Computed values

Calculations on LaCu3 [Cmcm] with DFT-r2SCAN yield a ρ of 7.78 g/cm3, a formation energy with respect to competing phases of 56 meV per atom, a cohesive energy of 4.01 eV/atom and an electronic density of states at the Fermi level N(EF) of 0.70 per eV per atom.